Relaxed structures from a DFT study of Zn on Ga's site next to a vacancy of As in GaAs (F-43m)

They can include metastable forms and reference structures, such as a clean host or a free molecule. Learned potentials proposed many of the starting structures, and made any amorphous part.

A periodic cell (As107Ga107Zn, charge +2), relaxed in HSE06:
215
Lattice="0 0 -17.0037 17.0042 0 0 0 -17.0043 0" pbc="T T T"
Ga 11.334 -16.994 -16.993
Ga 8.511 -14.168 -17.001
Ga 2.814 -14.121 -16.975
Ga 5.678 -11.327 -16.998
Ga 11.333 -11.333 -17.001
Ga 16.994 -11.334 -16.993
Ga 2.845 -8.525 -16.989
Ga 8.508 -8.508 -16.996
Ga 14.168 -8.511 -17.001
Ga 5.703 -5.703 -16.981
Ga 11.327 -5.678 -16.998
Ga 8.525 -2.844 -16.989
Ga 14.122 -2.814 -16.975
Zn 16.737 -16.738 -16.739
Ga 3.138 -3.138 -16.676
As 1.461 -15.577 -15.579
As 7.088 -15.582 -15.581
As 12.768 -15.59 -15.59
As 9.923 -12.755 -15.584
As 15.59 -12.767 -15.59
As 4.265 -12.737 -15.581
As 1.416 -9.924 -15.58
As 7.092 -9.918 -15.581
As 12.754 -9.923 -15.584
As 4.254 -7.095 -15.58
As 9.918 -7.092 -15.582
As 15.582 -7.088 -15.581
As 7.095 -4.254 -15.58
As 12.737 -4.265 -15.581
As 15.577 -1.462 -15.578
As 9.924 -1.416 -15.58
As 1.368 -4.281 -15.543
As 4.281 -1.368 -15.543
Ga 0.025 -14.165 -14.166
Ga 5.669 -14.164 -14.164
Ga 11.347 -14.174 -14.174
Ga 2.837 -11.333 -14.16
Ga 8.509 -11.339 -14.166
Ga 14.174 -11.346 -14.173
Ga -0.001 -8.51 -14.167
Ga 5.679 -8.51 -14.158
Ga 11.339 -8.508 -14.166
Ga 8.51 -5.679 -14.158
Ga 14.165 -5.669 -14.164
Ga 11.333 -2.837 -14.16
Ga 8.51 0.002 -14.167
Ga 14.166 -0.024 -14.166
Ga 2.812 -16.974 -14.122
Ga 2.849 -5.704 -14.132
Ga 5.704 -2.849 -14.132
Ga 16.975 -2.812 -14.122
As 9.923 -15.584 -12.755
As 15.59 -15.589 -12.768
As 7.088 -12.752 -12.752
As 12.754 -12.755 -12.755
As 9.921 -9.921 -12.751
As 15.584 -9.923 -12.755
As 12.752 -7.088 -12.752
As 4.265 -15.582 -12.738
As 1.42 -12.743 -12.743
As 4.255 -9.918 -12.748
As 1.409 -7.099 -12.739
As 7.088 -7.088 -12.747
As 4.253 -4.253 -12.743
As 9.918 -4.254 -12.748
As 15.582 -4.265 -12.737
As 1.415 -1.415 -12.734
As 7.099 -1.409 -12.739
As 12.743 -1.42 -12.743
Ga 5.677 -17 -11.326
Ga 16.993 -16.993 -11.334
Ga 2.837 -14.161 -11.333
Ga 8.508 -14.168 -11.338
Ga 14.174 -14.174 -11.347
Ga -0.001 -11.332 -11.332
Ga 5.674 -11.335 -11.334
Ga 11.339 -11.339 -11.338
Ga 2.841 -8.508 -11.327
Ga 8.507 -8.506 -11.333
Ga 14.168 -8.508 -11.338
Ga 5.676 -5.675 -11.327
Ga 11.335 -5.674 -11.334
Ga 17 -5.677 -11.326
Ga 2.835 -2.835 -11.327
Ga 8.508 -2.841 -11.327
Ga 14.161 -2.837 -11.333
Ga 11.332 0.002 -11.332
As 1.415 -15.58 -9.924
As 7.091 -15.583 -9.919
As 12.753 -15.583 -9.925
As 9.92 -12.751 -9.921
As 15.583 -12.753 -9.925
As 4.254 -12.748 -9.918
As 1.416 -9.916 -9.917
As 7.086 -9.918 -9.917
As 12.751 -9.92 -9.921
As 4.252 -7.084 -9.915
As 9.918 -7.086 -9.918
As 15.583 -7.091 -9.918
As 1.417 -4.256 -9.921
As 7.085 -4.252 -9.915
As 12.748 -4.254 -9.918
As 4.256 -1.417 -9.921
As 9.916 -1.416 -9.917
As 15.58 -1.415 -9.924
Ga 2.843 -16.991 -8.524
Ga 8.506 -16.998 -8.507
Ga 14.166 -17.001 -8.511
Ga 5.678 -14.16 -8.509
Ga 11.338 -14.167 -8.508
Ga 17.001 -14.166 -8.511
Ga 2.84 -11.328 -8.507
Ga 8.506 -11.334 -8.505
Ga 14.167 -11.338 -8.508
Ga 5.672 -8.502 -8.501
Ga 11.334 -8.506 -8.505
Ga 16.997 -8.506 -8.507
Ga 2.834 -5.668 -8.506
Ga 8.502 -5.672 -8.501
Ga 14.16 -5.678 -8.509
Ga 5.668 -2.834 -8.506
Ga 11.328 -2.84 -8.507
Ga 16.991 -2.843 -8.524
As 4.253 -15.581 -7.094
As 9.917 -15.582 -7.093
As 15.58 -15.58 -7.09
As 12.751 -12.751 -7.09
As 1.407 -12.738 -7.1
As 7.087 -12.748 -7.088
As 4.252 -9.915 -7.085
As 9.918 -9.918 -7.087
As 15.582 -9.917 -7.093
As 1.423 -7.093 -7.094
As 7.083 -7.083 -7.083
As 12.747 -7.087 -7.088
As 4.252 -4.252 -7.085
As 9.915 -4.252 -7.085
As 15.581 -4.252 -7.094
As 1.414 -1.414 -7.123
As 7.093 -1.423 -7.094
As 12.738 -1.407 -7.1
Ga 5.7 -16.984 -5.7
Ga 11.325 -16.998 -5.677
Ga 8.509 -14.16 -5.677
Ga 14.163 -14.163 -5.67
Ga 2.848 -14.133 -5.704
Ga 5.675 -11.329 -5.674
Ga 11.334 -11.334 -5.673
Ga 16.999 -11.325 -5.677
Ga 2.834 -8.506 -5.668
Ga 8.502 -8.502 -5.671
Ga 14.159 -8.509 -5.678
Ga 5.668 -5.668 -5.668
Ga 11.328 -5.675 -5.674
Ga 16.983 -5.7 -5.701
Ga 2.818 -2.818 -5.719
Ga 8.506 -2.834 -5.668
Ga 14.132 -2.847 -5.704
Ga 0.009 -0.009 -5.72
As 7.093 -15.582 -4.253
As 12.736 -15.58 -4.266
As 1.366 -15.543 -4.282
As 4.252 -12.744 -4.253
As 9.918 -12.748 -4.255
As 15.58 -12.736 -4.266
As 1.417 -9.921 -4.257
As 7.085 -9.915 -4.252
As 12.747 -9.918 -4.255
As 4.252 -7.085 -4.251
As 9.915 -7.085 -4.252
As 15.582 -7.094 -4.254
As 1.45 -4.274 -4.273
As 7.085 -4.252 -4.251
As 12.744 -4.252 -4.253
As 4.274 -1.45 -4.273
As 9.921 -1.417 -4.257
As 15.543 -1.366 -4.282
Ga 3.134 -16.677 -3.137
Ga 16.677 -3.134 -3.137
Ga 8.524 -16.991 -2.843
Ga 14.121 -16.974 -2.814
Ga 11.333 -14.16 -2.836
Ga 5.703 -14.133 -2.848
Ga 16.974 -14.121 -2.814
Ga 2.835 -11.327 -2.835
Ga 8.508 -11.328 -2.839
Ga 14.16 -11.333 -2.836
Ga 5.669 -8.506 -2.832
Ga 11.328 -8.508 -2.839
Ga 16.991 -8.524 -2.843
Ga 2.819 -5.719 -2.817
Ga 8.506 -5.669 -2.832
Ga 14.134 -5.703 -2.848
Ga 5.72 -2.819 -2.817
Ga 11.327 -2.835 -2.835
As 15.577 -15.576 -1.463
As 9.924 -15.581 -1.416
As 4.281 -15.545 -1.368
As 1.416 -12.734 -1.417
As 7.099 -12.74 -1.408
As 12.743 -12.743 -1.42
As 4.257 -9.921 -1.417
As 9.918 -9.918 -1.415
As 15.581 -9.924 -1.416
As 1.416 -7.124 -1.415
As 7.095 -7.095 -1.422
As 12.74 -7.099 -1.408
As 4.276 -4.277 -1.449
As 9.921 -4.257 -1.417
As 15.545 -4.28 -1.368
As 7.124 -1.416 -1.415
As 12.735 -1.415 -1.417
Ga 14.166 -14.166 -0.024
Ga 0.012 -5.719 -0.011
Ga 5.719 -0.012 -0.011

A periodic cell (As107Ga107Zn, charge +1, net moment 1 μB), relaxed in HSE06:
215
Lattice="0 0 -17.0037 17.0042 0 0 0 -17.0043 0" pbc="T T T"
Ga 11.336 -16.994 -16.998
Ga 2.841 -14.151 -16.99
Ga 2.843 -8.521 -16.996
Ga 8.507 -8.505 -17
Ga 5.694 -5.69 -16.989
Ga 8.513 -2.833 -17.002
Ga 14.139 -2.813 -16.981
Zn 16.805 -16.783 -16.809
Ga 3.079 -3.049 -16.773
As 1.461 -15.577 -15.586
As 7.088 -15.581 -15.586
As 12.768 -15.588 -15.593
As 9.924 -12.753 -15.588
As 15.592 -12.765 -15.593
As 4.264 -12.739 -15.586
As 1.417 -9.925 -15.586
As 7.092 -9.917 -15.586
As 12.757 -9.92 -15.588
As 4.254 -7.09 -15.586
As 9.921 -7.088 -15.587
As 15.587 -7.082 -15.587
As 1.381 -4.257 -15.567
As 12.743 -4.26 -15.587
As 7.094 -4.25 -15.586
As 4.278 -1.364 -15.555
As 9.922 -1.415 -15.586
As 15.593 -1.448 -15.594
Ga 8.508 -17.001 -14.172
Ga 0.027 -14.171 -14.175
Ga 5.67 -14.164 -14.169
Ga 11.347 -14.173 -14.176
Ga 2.839 -11.336 -14.166
Ga 8.508 -11.338 -14.169
Ga 14.177 -11.344 -14.177
Ga 0.003 -8.506 -14.173
Ga 5.677 -8.507 -14.164
Ga 11.341 -8.505 -14.17
Ga 2.849 -5.685 -14.152
Ga 8.51 -5.673 -14.165
Ga 14.169 -5.666 -14.169
Ga 11.337 -2.833 -14.167
Ga 14.178 -0.02 -14.178
Ga 2.814 -16.974 -14.135
Ga 5.693 -2.844 -14.148
Ga 16.979 -2.81 -14.138
As 9.923 -15.584 -12.757
As 15.592 -15.588 -12.769
As 7.088 -12.751 -12.752
As 12.756 -12.753 -12.758
As 4.254 -9.918 -12.752
As 9.922 -9.919 -12.754
As 15.588 -9.92 -12.758
As 7.089 -7.085 -12.751
As 12.755 -7.085 -12.755
As 9.921 -4.251 -12.753
As 12.75 -1.416 -12.751
As 4.265 -15.581 -12.742
As 1.42 -12.745 -12.748
As 1.414 -7.089 -12.75
As 15.587 -4.26 -12.744
As 4.253 -4.249 -12.748
As 1.417 -1.414 -12.74
As 7.094 -1.409 -12.746
Ga 5.674 -16.999 -11.328
Ga 11.335 -17.002 -11.336
Ga 16.997 -16.993 -11.335
Ga 2.837 -14.164 -11.334
Ga 8.506 -14.169 -11.338
Ga 14.176 -14.173 -11.347
Ga 0.002 -11.331 -11.335
Ga 5.672 -11.336 -11.334
Ga 11.339 -11.338 -11.339
Ga 2.84 -8.505 -11.333
Ga 8.506 -8.505 -11.335
Ga 14.171 -8.505 -11.34
Ga -0.001 -5.672 -11.33
Ga 5.675 -5.672 -11.332
Ga 11.338 -5.67 -11.337
Ga 2.836 -2.832 -11.33
Ga 8.508 -2.837 -11.333
Ga 14.167 -2.833 -11.337
As 1.417 -15.582 -9.922
As 7.089 -15.584 -9.917
As 12.754 -15.583 -9.925
As 4.253 -12.75 -9.917
As 9.92 -12.751 -9.922
As 15.587 -12.752 -9.925
As 1.42 -9.918 -9.917
As 7.087 -9.918 -9.919
As 12.753 -9.918 -9.923
As 4.253 -7.085 -9.918
As 9.92 -7.085 -9.92
As 15.587 -7.088 -9.92
As 1.418 -4.252 -9.92
As 7.087 -4.25 -9.919
As 12.752 -4.251 -9.921
As 4.255 -1.415 -9.919
As 9.917 -1.414 -9.918
As 15.585 -1.414 -9.923
Ga 2.838 -16.997 -8.511
Ga 8.5 -17.002 -8.5
Ga 14.17 -17 -8.509
Ga 0.001 -14.164 -8.507
Ga 5.67 -14.167 -8.502
Ga 11.337 -14.168 -8.507
Ga 2.836 -11.338 -8.498
Ga 8.504 -11.336 -8.504
Ga 14.169 -11.337 -8.508
Ga 5.67 -8.504 -8.502
Ga 11.336 -8.504 -8.506
Ga 17.002 -8.503 -8.506
Ga 2.836 -5.667 -8.506
Ga 8.504 -5.67 -8.503
Ga 14.166 -5.672 -8.508
Ga 5.673 -2.832 -8.505
Ga 11.333 -2.836 -8.507
Ga 17.002 -2.832 -8.513
As 4.249 -15.587 -7.086
As 9.915 -15.583 -7.091
As 15.583 -15.579 -7.092
As 1.417 -12.757 -7.081
As 7.084 -12.751 -7.086
As 12.751 -12.75 -7.09
As 4.252 -9.919 -7.084
As 9.918 -9.918 -7.087
As 15.586 -9.916 -7.092
As 1.424 -7.088 -7.09
As 7.085 -7.085 -7.085
As 12.752 -7.084 -7.088
As 4.255 -4.252 -7.091
As 9.918 -4.25 -7.087
As 15.586 -4.248 -7.093
As 1.416 -1.413 -7.099
As 7.081 -1.416 -7.082
As 12.745 -1.408 -7.095
Ga 0.018 -16.983 -5.693
Ga 5.666 -16.994 -5.667
Ga 11.327 -16.998 -5.676
Ga 2.838 -14.177 -5.662
Ga 8.501 -14.166 -5.671
Ga 14.168 -14.162 -5.672
Ga -0.002 -11.331 -5.679
Ga 5.668 -11.338 -5.668
Ga 11.335 -11.335 -5.672
Ga 2.835 -8.506 -5.667
Ga 8.502 -8.504 -5.67
Ga 14.165 -8.505 -5.676
Ga 5.671 -5.666 -5.671
Ga 11.333 -5.671 -5.673
Ga 16.99 -5.685 -5.69
Ga 2.851 -2.812 -5.698
Ga 8.504 -2.831 -5.672
Ga 14.15 -2.842 -5.692
As 7.084 -15.586 -4.251
As 12.739 -15.58 -4.267
As 9.915 -12.749 -4.254
As 15.585 -12.738 -4.265
As 1.419 -9.923 -4.255
As 7.083 -9.919 -4.252
As 12.751 -9.917 -4.255
As 4.254 -7.084 -4.254
As 9.918 -7.084 -4.253
As 15.588 -7.088 -4.253
As 1.456 -4.263 -4.275
As 7.089 -4.252 -4.255
As 12.749 -4.247 -4.253
As 9.919 -1.415 -4.256
As 15.556 -1.363 -4.279
As 1.405 -15.594 -4.233
As 4.248 -12.755 -4.249
As 4.239 -1.419 -4.241
Ga 16.801 -3.017 -3.059
Ga 5.696 -2.81 -2.851
Ga 8.511 -16.997 -2.839
Ga 14.134 -16.973 -2.819
Ga 5.658 -14.18 -2.839
Ga 11.333 -14.163 -2.837
Ga 16.988 -14.151 -2.842
Ga 2.831 -11.34 -2.831
Ga 8.498 -11.338 -2.835
Ga 14.166 -11.335 -2.838
Ga 5.667 -8.507 -2.834
Ga 11.335 -8.503 -2.839
Ga 16.997 -8.52 -2.843
Ga 2.823 -5.705 -2.825
Ga 8.506 -5.666 -2.836
Ga 14.159 -5.678 -2.848
Ga 11.33 -2.831 -2.836
Ga 2.802 -0.03 -2.812
As 15.582 -15.575 -1.463
As 4.279 -4.268 -1.457
As 4.225 -15.599 -1.409
As 9.921 -15.582 -1.418
As 1.416 -12.756 -1.418
As 7.079 -12.759 -1.418
As 12.746 -12.744 -1.421
As 4.255 -9.924 -1.419
As 9.917 -9.917 -1.419
As 15.586 -9.924 -1.417
As 1.418 -7.113 -1.417
As 7.092 -7.09 -1.424
As 12.753 -7.085 -1.415
As 9.92 -4.252 -1.419
As 15.577 -4.248 -1.384
As 7.1 -1.414 -1.418
As 12.741 -1.413 -1.419
Ga 5.691 -16.985 -0.023
Ga 8.506 -14.165 -0.002
Ga 14.174 -14.17 -0.027
Ga -0.001 -11.343 0.001
Ga 5.678 -11.332 0.001
Ga 11.335 -11.332 -0.001
Ga 14.173 -8.506 -0.002
Ga 0.012 -5.699 -0.014
Ga 11.331 -5.672 0

A periodic cell (As107Ga107Zn, charge +1, net moment 1 μB), relaxed in HSE06:
215
Lattice="0 0 -17.0037 17.0042 0 0 0 -17.0043 0" pbc="T T T"
Ga 11.368 -16.953 -16.991
Ga 2.833 -14.153 -16.992
Ga 0.033 -11.308 -16.971
Ga 5.672 -11.334 -17.001
Ga 2.848 -8.492 -16.999
Ga 0.011 -5.677 -16.993
Ga 14.196 -2.87 -16.982
Zn 0.215 -0.204 -16.79
As 12.943 -15.532 -15.763
As 7.088 -15.585 -15.588
As 1.431 -15.542 -15.573
As 9.942 -12.763 -15.6
As 15.613 -12.776 -15.638
As 4.261 -12.741 -15.582
As 1.438 -9.888 -15.566
As 7.097 -9.923 -15.585
As 12.765 -9.921 -15.593
As 4.266 -7.076 -15.581
As 9.92 -7.091 -15.586
As 15.59 -7.086 -15.581
As 12.745 -4.259 -15.583
As 1.422 -4.244 -15.582
As 7.098 -4.237 -15.587
As 4.244 -1.412 -15.587
As 9.945 -1.394 -15.596
As 15.56 -1.429 -15.579
Ga 11.441 -14.184 -14.273
Ga 2.831 -16.98 -14.174
Ga 8.515 -16.996 -14.176
Ga 14.165 -16.991 -14.205
Ga 0.012 -14.153 -14.172
Ga 5.669 -14.17 -14.173
Ga 14.183 -11.366 -14.21
Ga 2.841 -11.33 -14.163
Ga 8.517 -11.348 -14.177
Ga 0.005 -8.492 -14.156
Ga 5.676 -8.504 -14.168
Ga 11.341 -8.51 -14.175
Ga 2.837 -5.663 -14.167
Ga 8.504 -5.666 -14.173
Ga 14.171 -5.671 -14.168
Ga 5.666 -2.824 -14.174
Ga 11.339 -2.825 -14.171
Ga 16.985 -2.837 -14.17
As 9.975 -15.571 -12.807
As 15.595 -15.586 -12.769
As 7.094 -12.755 -12.755
As 12.773 -12.763 -12.774
As 9.925 -9.923 -12.756
As 15.593 -9.937 -12.77
As 7.09 -7.082 -12.752
As 12.756 -7.09 -12.753
As 9.923 -4.246 -12.757
As 1.417 -1.412 -12.761
As 7.093 -1.407 -12.756
As 12.756 -1.395 -12.765
As 4.261 -15.583 -12.743
As 1.423 -12.741 -12.744
As 4.26 -9.916 -12.744
As 1.424 -7.076 -12.738
As 15.589 -4.258 -12.741
As 4.256 -4.242 -12.748
Ga 8.527 -14.176 -11.363
Ga 11.344 -11.35 -11.354
Ga 14.17 -2.821 -11.35
Ga -0.001 -17 -11.347
Ga 5.672 -17.002 -11.332
Ga 11.334 -16.999 -11.348
Ga 2.832 -14.17 -11.336
Ga 14.182 -14.177 -11.348
Ga 0.003 -11.334 -11.332
Ga 5.672 -11.342 -11.333
Ga 2.836 -8.504 -11.328
Ga 8.504 -8.506 -11.34
Ga 14.175 -8.518 -11.349
Ga 0.002 -5.667 -11.32
Ga 5.668 -5.667 -11.337
Ga 11.337 -5.669 -11.342
Ga 2.83 -2.824 -11.338
Ga 8.501 -2.833 -11.341
As 1.416 -15.585 -9.917
As 7.088 -15.576 -9.916
As 12.757 -15.584 -9.925
As 4.25 -12.755 -9.91
As 9.926 -12.756 -9.924
As 15.589 -12.754 -9.92
As 1.419 -9.923 -9.908
As 7.087 -9.919 -9.918
As 12.756 -9.928 -9.927
As 4.252 -7.082 -9.914
As 9.919 -7.084 -9.923
As 15.59 -7.1 -9.917
As 1.418 -4.237 -9.907
As 7.085 -4.247 -9.92
As 12.754 -4.242 -9.931
As 4.249 -1.407 -9.911
As 9.918 -1.409 -9.926
As 15.589 -1.409 -9.922
Ga 2.828 -16.996 -8.49
Ga 14.17 -17.001 -8.508
Ga 5.642 -14.176 -8.478
Ga 11.342 -14.171 -8.507
Ga 17.001 -14.171 -8.501
Ga 2.827 -11.348 -8.487
Ga 8.496 -11.344 -8.508
Ga 14.171 -11.339 -8.504
Ga 5.664 -8.506 -8.5
Ga 11.333 -8.509 -8.514
Ga 17.001 -8.517 -8.49
Ga 2.832 -5.666 -8.5
Ga 8.498 -5.671 -8.507
Ga 14.165 -5.67 -8.519
Ga -0.001 -2.815 -8.493
Ga 5.663 -2.833 -8.504
Ga 11.329 -2.835 -8.513
Ga 8.496 -0.001 -8.509
As 9.913 -15.58 -7.091
As 15.585 -15.586 -7.082
As 1.404 -12.763 -7.062
As 7.08 -12.756 -7.079
As 12.752 -12.75 -7.082
As 4.249 -9.923 -7.079
As 9.913 -9.92 -7.091
As 15.588 -9.937 -7.066
As 1.418 -7.091 -7.085
As 7.081 -7.084 -7.085
As 12.75 -7.082 -7.099
As 15.592 -4.258 -7.094
As 4.248 -4.246 -7.081
As 9.913 -4.248 -7.091
As 1.409 -1.394 -7.06
As 7.078 -1.408 -7.087
As 12.752 -1.418 -7.093
As 4.197 -15.571 -7.029
Ga 5.656 -16.999 -5.67
Ga 8.497 -14.171 -5.663
Ga 14.197 -14.142 -5.673
Ga 5.65 -11.35 -5.66
Ga 11.331 -11.329 -5.673
Ga 2.829 -8.51 -5.663
Ga 8.49 -8.509 -5.671
Ga 14.167 -8.495 -5.682
Ga 0.001 -5.677 -5.672
Ga 5.662 -5.669 -5.668
Ga 11.324 -5.676 -5.681
Ga 14.154 -2.858 -5.689
Ga 2.834 -2.825 -5.665
Ga 8.491 -2.835 -5.675
Ga 11.314 -0.014 -5.691
Ga 0.013 -16.953 -5.636
Ga 2.731 -14.184 -5.564
Ga 16.998 -11.361 -5.632
As 12.728 -15.547 -4.277
As 9.923 -12.75 -4.252
As 12.738 -9.89 -4.266
As 9.906 -7.082 -4.255
As 15.589 -7.088 -4.253
As 1.421 -4.259 -4.26
As 12.748 -4.264 -4.256
As 7.074 -4.242 -4.25
As 15.626 -1.451 -4.266
As 9.911 -1.418 -4.253
As 7.08 -15.584 -4.248
As 4.231 -12.763 -4.232
As 15.579 -12.773 -4.191
As 1.412 -9.921 -4.24
As 7.078 -9.928 -4.249
As 4.252 -7.091 -4.249
As 4.239 -1.395 -4.249
As 1.242 -15.532 -4.062
Ga 13.938 -0.231 -3.066
Ga 14.142 -11.309 -2.863
Ga 11.316 -2.858 -2.851
Ga 2.799 -16.991 -2.839
Ga 8.496 -17.001 -2.835
Ga 5.656 -14.177 -2.822
Ga 11.332 -14.142 -2.807
Ga 2.794 -11.366 -2.822
Ga 8.501 -11.339 -2.834
Ga 5.655 -8.518 -2.83
Ga 11.322 -8.495 -2.838
Ga 16.997 -8.505 -2.825
Ga 2.837 -5.671 -2.834
Ga 8.485 -5.67 -2.839
Ga 14.166 -5.682 -2.839
Ga 0.022 -2.87 -2.808
Ga 5.654 -2.821 -2.835
Ga 16.64 -14.233 -2.462
As 4.235 -15.586 -1.41
As 9.922 -15.586 -1.42
As 1.367 -12.776 -1.392
As 7.085 -12.754 -1.416
As 12.814 -12.773 -1.425
As 4.234 -9.937 -1.412
As 9.939 -9.937 -1.417
As 15.59 -9.927 -1.414
As 1.423 -7.086 -1.414
As 7.088 -7.1 -1.415
As 12.751 -7.088 -1.416
As 4.263 -4.258 -1.415
As 9.911 -4.258 -1.413
As 15.591 -4.275 -1.414
As 12.738 -1.451 -1.378
As 1.426 -1.429 -1.444
As 7.083 -1.409 -1.416
Ga 14.542 -14.233 -0.364
Ga 5.658 -17 -0.001
Ga 8.503 -14.171 -0.004
Ga 11.372 -11.361 -0.007
Ga 8.514 -8.517 -0.004
Ga 14.18 -8.505 -0.008
Ga 5.684 -5.667 0.001
Ga 11.333 -5.677 0.001
Ga 2.834 -2.837 -0.02
Ga 8.511 -2.815 -0.002
